Calculated properties

Crystal	System	Method	Remark	Shortest bond from adsorbate Cl to surface Hf [Å]	Largest change in silicon-chlorine bond length on adsorption [Å]	Largest change in silicon-carbon bond length on adsorption [Å]
SiMe3Cl adsorbed on amorphous HfO2 with 6.7 F per nm²	non-dissociative adsorption, θ = 0.84 nm⁻²	r2SCAN+rVV10	one small patch, and a learned potential made the glass; the surface is metastable, as it has a lower form	2.87	0.061	-0.014